Simulation summary

Within r2SCAN meta-GGA, a hydroxyl's H at interstitial H (charge +1) in a-InGaZnO₄ at a low density of 5.24 g/cm³ (remark: such values missed their lab check, which had only other elements; a learned potential made the glass; some sites aren't minima in HSE06; some sites include a lasting rearrangement of the glass) is found to have an average absolute value of C_Q(²H) across 31 sites of 0.264 MHz, a lower end of the range of ²H C_Q magnitudes at 31 sites of 0.183 MHz, an unsigned quadrupolar coupling C_Q of the ²H nucleus, greatest value among 31 sites of 0.304 MHz, a 1σ dispersion in the magnitude of C_Q (e²qQ/h) for ²H over 31 sites of 0.033 MHz, a mean magnitude of the ²H quadrupolar coupling constant C_Q over the 5 sites whose O is bonded to 1 Ga and 1 Zn of 0.245 MHz and a size of the quadrupole coupling C_Q of ²H (mean over the 4 sites where its O is bonded to 2 In) of 0.252 MHz.